First-principles data

Q: What does DFT (r2SCAN) give for the cobalt interstitial in C-type scandium oxide?
A: The minimum Co–O interatomic distance in charge state +4 is 1.90 angstrom, the minimum Co–O interatomic distance in charge state +3 is 1.95 angstrom, the minimum Co–O interatomic distance in charge state +2 is 2.08 angstrom, the minimum Co–O interatomic distance in charge state +1 is 2.13 angstrom, the minimum Co–O interatomic distance in charge state -1 is 1.87 angstrom and the minimum Co–O interatomic distance in charge state -2 is 1.85 angstrom.